DFT results

monoclinic Ti<sub>3</sub>Ni<sub>4</sub>P<sub>4</sub> (titanium nickel phosphide) in Pm, #6 was studied in r2SCAN, where its ρ<sub>calc</sub> equals 5.80 g/cm^3, its atomization energy per atom equals 5.22 eV/atom and its electronic density of states at the Fermi level N(E<sub>F</sub>) equals 0.236 per eV per atom. Within r2SCAN, rhombohedral B<sub>2</sub>HfOZr in R3m, #160 is found to have a ρ<sub>calc</sub> of 9.42 g/cm^3, an energy relative to competing phases of 109 meV atom⁻¹, an atomization energy per atom of 7.15 eV/atom and an electronic density of states at the Fermi level N(E<sub>F</sub>) of 0.16 per eV per atom. monoclinic ScAlO<sub>3</sub> (scandium aluminum oxide) in C2/m, #12 was studied in r2SCAN, where its ρ<sub>calc</sub> equals 3.55 g/cm^3, its energy relative to competing phases equals 30 meV atom⁻¹ and its atomization energy per atom equals 6.78 eV/atom. In the lab, ScAlO3 (perovskite, Pnma) shows a density of 4.28 g/cm³. tetragonal intermetallic YCdIn<sub>2</sub> in P4/mmm, #123 was studied in PBE, where its ρ<sub>calc</sub> equals 7.30 g/cm^3, its energy relative to competing phases equals -31 meV atom⁻¹, its atomization energy per atom equals 2.81 eV/atom and its electronic density of states at the Fermi level N(E<sub>F</sub>) equals 0.35 per eV per atom. Within r2SCAN+rVV10, Tl2PbSiS4 in Cm is found to have a ρ<sub>calc</sub> of 6.36 g/cm^3, an energy relative to competing phases of 57 meV atom⁻¹ and an atomization energy per atom of 3.77 eV/atom. Experiment gives Tl2PbSiS4 (P21/c) a density of 6.203 g/cm³ (from X-ray cell). hexagonal intermetallic CsPd<sub>4</sub>Bi<sub>5</sub> in P-6m2, #187 was studied in r2SCAN+rVV10, where its ρ<sub>calc</sub> equals 9.94 g/cm^3, its energy relative to competing phases equals 36 meV atom⁻¹, its atomization energy per atom equals 3.45 eV/atom and its electronic density of states at the Fermi level N(E<sub>F</sub>) equals 0.38 per eV per atom. Within PBEsol, orthorhombic NbCrP (niobium chromium phosphide) in Pnma, #62 is found to have a ρ<sub>calc</sub> of 7.37 g/cm^3 and an electronic density of states at the Fermi level N(E<sub>F</sub>) of 0.91 per eV per atom. CaMg2Ge2 in I4/mmm was studied in r2SCAN, where its ρ<sub>calc</sub> equals 3.51 g/cm^3, its energy relative to competing phases equals 44 meV atom⁻¹, its atomization energy per atom equals 3.13 eV/atom and its electronic density of states at the Fermi level N(E<sub>F</sub>) equals 0.28 per eV per atom. Cs2PdCl2F2 in Cmmm was studied in r2SCAN+rVV10, where its ρ<sub>calc</sub> equals 4.21 g/cm^3, its energy relative to competing phases equals 2 meV atom⁻¹ and its atomization energy per atom equals 3.54 eV/atom. cubic BeO<sub>4</sub>S in P-43n, #218 was studied in r2SCAN+rVV10, where its ρ<sub>calc</sub> equals 2.05 g/cm^3, its energy relative to competing phases equals 27 meV atom⁻¹ and its atomization energy per atom equals 5.05 eV/atom. Experiment gives BeO4S (tetragonal, I-4) a density of 2.443 g/cm³. Within PBEsol, rhombohedral Tl<sub>5</sub>Se<sub>2</sub> (thallium selenide) in R-3m, #166 is found to have a ρ<sub>calc</sub> of 9.35 g/cm^3 and an electronic density of states at the Fermi level N(E<sub>F</sub>) of 0.26 per eV per atom. Within r2SCAN+rVV10, trigonal PoPtTe in P-3m1, #164 is found to have a ρ<sub>calc</sub> of 11.22 g/cm^3, an energy relative to competing phases of 5 meV atom⁻¹, an atomization energy per atom of 4.04 eV/atom and an electronic density of states at the Fermi level N(E<sub>F</sub>) of 0.43 per eV per atom.